Ti2V4TaNbSi8 [Amm2], -2.4% uniaxial strain along [100], other dimensions held by SevenNet-l3i5 (machine-learned potential) (remark: doubtful: it relaxed to a cell whose proportions differ from the given one's by over 8%) → strain energy 9.192 meV atom⁻¹, axial stress under uniaxial loading (tensile positive) -8.807 GPa
triclinic Li₄TeO₅ [P1̄], -4.5% biaxial strain in the (010) plane, other dimensions held by MACE-MPA-0 (machine-learned potential) → strain energy 31.14 meV atom⁻¹, average in-plane normal stress (+ tensile, − compressive) -13.11 GPa
LiCo6P4 [P-6m2], -3% biaxial strain in the (11-20) plane, other dimensions held by DFT-PBE (remark: doubtful) → strain energy 31.98 meV atom⁻¹
monoclinic Ge₂Bi₂Te₅ [Cm], -1% uniaxial strain along [010] by SevenNet-l3i5 (machine-learned potential) → strain energy 1.033 meV atom⁻¹, axial stress under uniaxial loading (tensile positive) -0.997 GPa
tetragonal ZrO₂, +2% uniaxial strain along [001], other dimensions held by DFT-PBEsol → strain energy 3.817 meV atom⁻¹, axial stress under uniaxial loading (tensile positive) 5.537 GPa
In6AlAs7 [Cm], +1.6% uniaxial strain along [100], other dimensions held by DFT-PBEsol → strain energy 1.849 meV atom⁻¹, axial stress under uniaxial loading (tensile positive) 1.344 GPa
tetragonal SrRuO₃ [I4/mcm], -2.4% uniaxial strain along [100] by SevenNet-0 (machine-learned potential) → strain energy 2.847 meV atom⁻¹, axial stress under uniaxial loading (tensile positive) -3.041 GPa
rhombohedral Ga₇N₂P₅ [R3m], +1.5% biaxial strain in the (0001) plane by PET-OMat-S (machine-learned potential) → strain energy 4.578 meV atom⁻¹, average in-plane normal stress (+ tensile, − compressive) 2.636 GPa
trigonal Al₄TeSe₂S [P3m1], +0.75% shear strain between [1-100] and [11-20] by PET-MAD-S 1.6+D3(BJ) (machine-learned potential) → strain energy 0.103 meV atom⁻¹, τ 0.215 GPa
tetragonal Zn₂SSe [P4̄m2], +1.5% biaxial strain in the (110) plane by PET-OMat-S (machine-learned potential) → strain energy 2.439 meV atom⁻¹, average in-plane normal stress (+ tensile, − compressive) 1.175 GPa
TiVGe2Si2 [F222], -0.8% uniaxial strain along [100] by PET-OMAD-S (machine-learned potential) → strain energy 0.720 meV atom⁻¹, axial stress under uniaxial loading (tensile positive) -2.123 GPa
Mo6PtAl [Pm-3], +1.6% biaxial strain in the (110) plane, other dimensions held by DFT-PBEsol → strain energy 13.71 meV atom⁻¹, average in-plane normal stress (+ tensile, − compressive) 9.068 GPa
trigonal Pt₃Ni₄Ge₃Si [P3m1], -0.8% biaxial strain in the (0001) plane by MACE-MPA-0 (machine-learned potential) → strain energy 0.598 meV atom⁻¹, average in-plane normal stress (+ tensile, − compressive) -0.837 GPa
Ge5SiN8 [F-43m], -3% biaxial strain in the (001) plane by PET-OMat-S (machine-learned potential) → strain energy 25.16 meV atom⁻¹, average in-plane normal stress (+ tensile, − compressive) -14.37 GPa
tetragonal BaPbHf₂O₆ [P4/mmm], +1.5% biaxial strain in the (110) plane by MACE-MPA-0 (machine-learned potential) → strain energy 6.156 meV atom⁻¹, average in-plane normal stress (+ tensile, − compressive) 4.387 GPa
monoclinic Ru₂Co₂NiSi₁₀ [Cm], +3% biaxial strain in the (001) plane, other dimensions held by MACE-MPA-0 (machine-learned potential) → strain energy 26.71 meV atom⁻¹, average in-plane normal stress (+ tensile, − compressive) 9.582 GPa
InGaAsSb [Pmm2], +1.6% biaxial strain in the (100) plane, other dimensions held by DFT-PBEsol → strain energy 5.508 meV atom⁻¹, average in-plane normal stress (+ tensile, − compressive) 1.944 GPa
tetragonal InGaPAs [P4̄m2], -3.6% biaxial strain in the (110) plane, other dimensions held by GFN1-xTB (tight binding) → strain energy 32.00 meV atom⁻¹, average in-plane normal stress (+ tensile, − compressive) -6.370 GPa
sphalerite (ZnS), +1.5% uniaxial strain along [111] by PBE+D3(BJ) → strain energy 1.625 meV atom⁻¹, axial stress under uniaxial loading (tensile positive) 1.782 GPa
quartz-type GaAsO₄, -2.4% uniaxial strain along [11-20] by DFT-PBEsol → strain energy 1.161 meV atom⁻¹, axial stress under uniaxial loading (tensile positive) -0.878 GPa
rock-salt LiBr [Fm-3m], +3.6% shear strain between [001] and [110] by DFT-r2SCAN → strain energy 1.768 meV atom⁻¹, τ 0.766 GPa
Zn4ZrSb2As2 [P4/mmm], -1.5% biaxial strain in the (001) plane by DFT-PBE (remark: doubtful) → strain energy 3.784 meV atom⁻¹
monoclinic ScRh₆C₂Se₂ [Pm], +3% biaxial strain in the (010) plane, other dimensions held by DFT-PBEsol (remark: doubtful) → strain energy 19.90 meV atom⁻¹
monoclinic LuScTa₂O₈ [P2], -0.8% biaxial strain in the (001) plane by MACE-MPA-0 (machine-learned potential) → strain energy 1.334 meV atom⁻¹, average in-plane normal stress (+ tensile, − compressive) -2.189 GPa